Calculated properties

r²SCAN+rVV10 gives VScMgS4 (space group P4122, no. 91) a density ρ of 2.92 g/cm3 and a cohesive energy (E_coh) of 5.01 eV/atom.

diffusion Monte Carlo on cohesion (with LDA's fixed nodes) predicts that AlSCl7 (space group Pc, no. 7) has a DMC cohesive energy of 2.73 eV/atom.

r²SCAN+rVV10 gives MgBaP2 (space group Pnma, no. 62) a density ρ of 3.59 g/cm3, a decomposition energy (negative if stable) of 127 meV/atom and a cohesive energy (E_coh) of 3.75 eV/atom.

DFT-r2SCAN gives Cr3In (space group Immm) a volume of 16.0 Å^3/atom.

DFT-r2SCAN predicts that BaCoO3 (space group Pm-3m) has a magnetic moment of 0.65 μB per atom.

DFT-r2SCAN predicts that a (201)-oriented surface of AuIrTa6 (space group Pm-3, no. 200) has a surface formation energy of 2.97 J/m².

DFT-HSE06 predicts that V2SiO6 (space group P42/mnm, no. 136) has a magnetic moment of 0.00 μB per atom.

r²SCAN+rVV10 predicts that Bi3Co (space group R32, no. 155) has a heat of formation of 0.12 eV/atom.

DFT-r2SCAN predicts that a (001)-oriented surface of Ti22KN22 (space group P4/mmm, no. 123) (same facet, different termination) has a work function of 2.39 eV.

DFT-r2SCAN gives CrGeO4H (space group P21, no. 4) a volume of 8.5 Å^3/atom.

DFT-r2SCAN predicts that IrV6Si (space group Pm-3, no. 200) has a bulk modulus of 230 GPa.

DFT-r2SCAN gives Al2Mn2La (space group I4/mmm, no. 139) a volume of 21.1 Å^3/atom.

r²SCAN+U predicts that MnLa2SrO6 (space group P-1, no. 2) has a volume of 13.6 Å^3/atom.

DFT-r2SCAN gives GaAg3SiO5 (space group P-1, no. 2) a volume of 13.7 Å^3/atom.

r²SCAN+rVV10 gives Ti3NbP5 (space group P21/m) a volume of 15.3 Å^3/atom.

DFT-r2SCAN predicts that Gd2Ca2O5 (space group P-3, no. 147) has a heat of formation of -3.41 eV/atom.

r²SCANh gives CdTeO2F2 (space group I41md) a calculated band gap of 4.74 eV.

DFT-r2SCAN predicts that MoCa2O5 (space group P21/c, no. 14) (without spin polarization) has a volume of 12.7 Å^3/atom.

DFT-r2SCAN predicts that NbMnAuSnSi (space group Pmc21) has a density ρ of 9.28 g/cm3, a decomposition energy (negative if stable) of 64 meV/atom, a cohesive energy (E_coh) of 4.56 eV/atom and a D(EF) of 0.37 per eV per atom.

PBEsol+DMFT at 600 K predicts that CrZnO3 (space group P-1, no. 2) (double counting: following, kelvin: 600) has a magnetic-ion contribution to the states at the poorer edge of that gap of 0.00 %.

r²SCAN+rVV10 predicts that SnIn2O4 (space group P-3, no. 147) has a heat of formation of -1.71 eV/atom.

Experimentally, Be2C (Fm-3m) has a cohesive energy of 5.12 eV per atom (cubic, atomization energy from thermochemical data at 298 K). diffusion Monte Carlo on cohesion (with LDA's fixed nodes) gives Be2C (space group Fm-3m, no. 225) a DMC cohesive energy of 5.06 eV/atom.

DFT-HSE06 predicts that Mn6TeO12 (space group R-3, no. 148) has a calculated band gap of 2.06 eV.

DFT-HSE06 predicts that α-quartz-type AlPO4 has a calculated smallest direct gap of 7.81 eV.